Simulation summary

PET-MAD-S 1.6 (machine-learned potential) run on perovskite CsCdF₃ finished: mean atomic volume = 17.9 Å^3/atom